[r2SCAN+rVV10] Sc/W-codoped ZrO2 in the antipolar Pbca phase, 6.25 cation% Sc and 3.12 cation% W, stress-free, one quasi-random Zr29Sc2WO64 cell: V per cation = 33.44 Å3
[r2SCAN+rVV10] free-standing (101) slab of tetragonal (P42/nmc) HfO2 with 6 cation layers, indexed on a 3.6 × 3.6 × 5.2 Å cell, with 2 H2O taken up on each face, doped with 2 Gd for Hf and 1 O vacancy per 45 Å² cell, dopants in the second cation layer at the face with the lower vacuum level before doping (remark: not checked against measurements): dopant solution energy (bixbyite Gd2O3 consumed, monoclinic HfO2 formed) = -0.439 eV per Gd
[PBEsol ΔSCF on r2SCAN+rVV10 geometries] adsorbate-free Cu (111) facet, surface Cu atom (bonded to 9 Cu, and to C of the adsorbate; 0.1 Å above the adsorbate-free surface's top heavy atom; one of 6 alike) beside the adsorbed product of the step Co(C5H5)(CO)* → Co(C5H5)* + CO* (earlier: CoCp(CO)2 dissociates at its bond to CO), coverage 1.14 per nm² (remark: its lab check passed, but had no case like this; may be in another magnetic state; the product may have lower forms): Cu 2p3/2 core-level binding energy relative to EF (calibrated against one experimental peak) = 933.01 eV, EB(Cu 2p3/2) − EB(substrate Cu 2p3/2) = 0.20 eV
[harmonic transition-state theory on rev-vdW-DF2] BH3* + F* → BH2* + HF* on Ru(0001) (11.8 F/nm² precoverage), 1.02 nm² cell (remark: this method missed its lab check on clean surfaces' barriers; only an estimate, as no saddle converged): common logarithm of the rate constant of the forward reaction in s⁻¹ per site, at 200 °C and unit coverages = -2.2, common logarithm of the rate constant of the forward reaction in s⁻¹ per site, at 300 °C and unit coverages = 0.5, common logarithm of the rate constant of the forward reaction in s⁻¹ per site, at 400 °C and unit coverages = 2.5
[HSEsol] cuprite red copper oxide, (Zn(Cu)–Na(Cu)) defect complex, in its lowest form at each charge (remark: the supercell may bias an open shell's anisotropy; not checked against measurements): lowest eigenvalue of the elastic dipole tensor in charge state 0 (positive for lattice expansion) = 4.6 eV, middle principal value of the elastic dipole tensor Pij at q = 0 (positive = expands the crystal) = 5.1 eV, largest principal value of the elastic dipole tensor in charge state 0 (positive for lattice expansion) = 6.0 eV
[optB88-vdW//rev-vdW-DF2] reaction Cu(acac)2* → Cu(acac)* + acac* on Al-terminated θ-CuAl2(001) precovered with 5.5 C2H5 per nm², 1.83 nm² cell, acac: acetylacetonate (remark: the same calculation in rev-vdW-DF2 missed its lab check on clean surfaces' barriers; the surface itself rearranges; the layer rearranges into a higher form than its reference, and a lower one may exist; an adsorbed state may be short-lived; it may split as it lands): activation energy (Ea) relative to the adsorbed reactant state = 0.00 eV
[r2SCAN-D4/SMD//B3LYP-D4] aqueous cleavage of the Si-O bond of Si(OH)3-OSO2OH (a cluster model of SiO2 in sulfuric acid) by water (helped by NH3), 3 further explicit waters, etchant at 1 mol/L, an alternative to the lowest path found, associative path (remark: this method missed its lab check): overall free-energy barrier ΔG‡ (25 °C, largest climb from the reactants or any earlier minimum) = 35.1 kJ/mol
[HSE06 on r2SCAN geometries] gallium mononitride [P63mc], Se substituting for N at an a-type threading edge dislocation (TED), Burgers vector 1/3⟨11-20⟩, line along [0001], glide plane (1-100), core structure: 5/7 ring, one defect per 10.4 Å of line (remark: not checked against measurements): equilibrium charge state q at the dislocation core for EF = E_VBM + 51% of Eg = 1 e, thermodynamically stable defect charge state in bulk, EF at 51% of the band gap above the VBM = 1 e
[DFT (r2SCAN)] amorphous In-Ga-Zn-O (In:Ga:Zn = 1:3:2), In atom (bonded to 6 O; 3.62 Å from the defect) at an O vacancy holding one H (charge -1; as H on metal; the missing O was bonded to 2 Ga and 1 Zn; nearest metals Ga at 1.6 Å, Zn at 1.7 Å, Ga at 1.9 Å, Ga at 2.9 Å and Zn at 3.4 Å) (remark: not checked against measurements; a learned potential made the glass; it may ionize in a larger cell; metals trap two of the electrons, and in HSE06 such forms are almost never as stable as charge +1; without the cell's charged background, about 0.2 eV higher per unit of positive charge; with the core hole its sign may differ): initial-state chemical shift of the In 1s binding energy from its mean in the defect-free film = -0.02 eV, In 1s BE shift (initial state only, same atom, defective minus pristine) = 0.05 eV
[r2SCAN-D4/SMD//B3LYP-D4 with no outer waters] aqueous conversion of [La(C2O4)2(H2O)4]⁻ (dodecahedral, singlet, ligand bound by 4 carboxyl O) to [La(C2O4)2(H2O)5]⁻ (square antiprismatic, singlet, ligand bound by 3 carboxyl O), balanced by liquid water; ligand, in any protonation state: oxalate (remark: not checked against measurements): standard free energy change ΔG° at 25 °C = 10.9 kJ/mol
[G0W0@ωB97X-D3(BJ)//ωB97X-D3(BJ)] gaseous Co(CO)(NO)(PH3), name: carbonyl(nitrosyl)(phosphine)cobalt (remark: not checked against measurements; spin-contaminated): BE of occupied level 19 (levels counted from the highest, degeneracies grouped) = 15.7 eV, BE of occupied level 20 (levels counted from the highest, degeneracies grouped) = 15.8 eV, BE of occupied level 21 (levels counted from the highest, degeneracies grouped) = 16.5 eV, BE of occupied level 22 (levels counted from the highest, degeneracies grouped) = 18.9 eV, BE of occupied level 23 (levels counted from the highest, degeneracies grouped) = 19.9 eV, BE of occupied level 24 (levels counted from the highest, degeneracies grouped) = 21.7 eV
[HSE06 ΔSCF on r2SCAN geometries] amorphous In-Ga-Zn-O (In:Ga:Zn = 2:1:3), O atom (neighbours Ga at 1.85 Å (which has 4 O), Zn at 2.06 Å (3 O), In at 2.12 Å (5 O), Zn at 2.16 Å (4 O); 2.47 Å from the defect) at an O vacancy (charge 0; the missing O was bonded to 1 Ga and 2 Zn; nearest metals Ga at 1.4 Å, Zn at 1.5 Å, Zn at 2.1 Å, Zn at 3.1 Å and In at 3.5 Å) (remark: not checked against measurements; a learned potential made the glass): O 1s BE shift vs. mean O BE of the defect-free film = 0.20 eV